Simulation summary

Crystal  Space group  Case  measured  Theory  Remark  Result
PbSb2O6  Pmma, #51  -  -  r2SCAN  -  effective mass of electrons 0.80 mₑ
Hg2GaAlCl4  Cm, #8  -  -  PET-OMat-S (machine-learned potential)  -  Hill shear modulus 1.93 GPa; E_Hill 4.96 GPa; ν_VRH 0.282; polycrystalline longitudinal elastic wave velocity vl 1.286 km/s; transverse acoustic velocity vT in polycrystalline form 0.708 km/s; Debye temperature from elastic constants 72.24 K
Pt2Ag3  R-3m, #166  -  -  EAM (force field)  -  bulk modulus 159 GPa
Pt5NiGe3  Amm2  at 6 GPa  -  PBEsol+DMFT  -  largest screened d-shell local moment in the paramagnetic phase 0.039 μ_B; largest instantaneous d-shell magnetic moment 0.956 μ_B; m*/m_band 1.073
Ru2Ni3PtAl6  P4/mmm, #123  -  -  PET-OMat-S (machine-learned potential)  -  single-crystal elastic constant C44 99.32 GPa; ν_VRH 0.293; polycrystalline longitudinal elastic wave velocity vl 5.990 km/s; transverse acoustic velocity vT in polycrystalline form 3.240 km/s; Debye temperature from elastic constants 457.2 K
TaN  P-62m, #189  +3% uniaxial strain along [1-100], other dimensions held  -  MACE-MPA-0 (machine-learned potential)  -  energy difference ΔE with respect to the unstrained lattice 13.06 meV atom⁻¹; σ_uniaxial (tensile > 0) 11.83 GPa
Ti8NiZn3  P4/mmm  -  -  PBEsol  -  D(E) averaged from about 0.4 eV below to about 0.4 eV above EF 0.901 states/eV per atom; Hill shear modulus 50.92 GPa; E_Hill 135.1 GPa; single-crystal elastic constant C11 200.3 GPa; single-crystal elastic constant C12 70.82 GPa; single-crystal elastic constant C13 120.4 GPa
HfNb3CN2  Imm2, #44  -  -  PET-OMAD-S (machine-learned potential)  -  mean atomic volume 12 A^3/atom
InPt5Pd2  I4/mmm, #139  -  -  r²SCAN+SOC  -  D(E) averaged from about 0.2 eV below to about 0.2 eV above EF 1.042 states/eV per atom
Zr2N2Te  Immm  -  -  PBEsol  doubtful: the gap is so narrow that the bands may be inverted  hole effective mass (harmonic mean over directions) 0.667 mₑ
CsTaF3  P6_3/mmc, #194  -  -  mBEEF  doubtful: it includes the strain energy of another functional's geometry  heat of formation -2.3 eV atom⁻¹
GeAsS3  C2/m, #12  on the lattice of SiAsS3  -  LDA  -  effective mass of electrons 0.42 mₑ
Sr2VNbO6  C2/m  no spin  -  HSE06  -  theoretical energy band gap 0.0 eV
TiNb3S4Se4  P3m1, #156  at 1.5 GPa  -  r²SCAN+D3(BJ)  -  ΔV/V0 -3.298 %
ZnHg2Te3  Cmc2_1, #36  -  -  r²SCANh  -  theoretical energy band gap 0.7 eV
Ta2PdNi3Al2  P3m1  -  -  PBEsol  doubtful: the average over energy may be far from the value at the Fermi level itself, and can even change the other way  D(E) averaged from about 0.2 eV below to about 0.2 eV above EF 0.545 states/eV per atom
Ag4Cd2SiGeS8  Pm, #6  -  -  r2SCAN  -  hole effective mass (harmonic mean over directions) 1.000 mₑ
Co2Au5Si  Pbam, #55  -  -  LDA  doubtful: it includes the strain energy of another functional's geometry  heat of formation 0.1 eV atom⁻¹
Nb3C2  Cmcm, #63  -  -  SevenNet-l3i5 (machine-learned potential)  -  lowest zone-center optical phonon frequency (negative if imaginary) -191.5 cm^-1
BaLi2GeS4  I-42m, #121  -  band gap = 3.66 eV (tetragonal)  HSE06  -  theoretical lowest direct bandgap 3.283 eV; hole effective mass (harmonic mean over directions) 0.931 mₑ
C7H5NS5  P-1  -1% uniaxial strain along [100]  -  rVV10  doubtful  hole effective mass (harmonic mean over directions) 1.631 mₑ
Mo2Al3  I4/mmm, #139  at 6 GPa  -  PBEsol  -  mean atomic volume 15 A^3/atom
FeSnPb  Ima2, #46  -  -  PBEsol  -  D(E) averaged from about 0.2 eV below to about 0.2 eV above EF 0.709 states/eV per atom; degree of spin polarisation around EF -29.36 %; maximum local spin moment 2.032 μ_B
MnW5  Cmmm, #65  spins alternating (001) planes  -  r2SCAN  doubtful: it includes the strain energy of another functional's geometry  energy referenced to the solution from a ferromagnetic initial guess 187.3 meV per Mn atom